First-principles data

compound & symmetry & case & functional & result \\
\hline
HfTi3O8 & C222 & -3% biaxial strain in the (001) plane, other dimensions held & DFT (PBEsol) & energy difference ΔE with respect to the unstrained lattice 29.63 meV/atom; mean in-plane normal stress in the tension-positive convention -13.54 GPa \\
Ruddlesden-Popper Sr$_{3}$Mo$_{2}$O$_{7}$ & I4/mmm & (001) in-plane biaxial strain of +2%, no out-of-plane cell relaxation & DFT (PBE) & N(E) within ~0.4 eV of E$_{F}$ 0.379 states/eV per atom; mean in-plane normal stress in the tension-positive convention 6.252 GPa \\
Pd$_{3}$Si$_{2}$ & P$\bar{6}$m2 & - & DFT (PBEsol) & mean atomic volume 15.2 Å^3/atom \\
hcp Zn & P63/mmc & - & r2SCAN meta-GGA & N(E) within ~0.2 eV of E$_{F}$ 0.190 states/eV per atom; avg. Fermi velocity v$_{F}$ 14.31 10⁵ m/s \\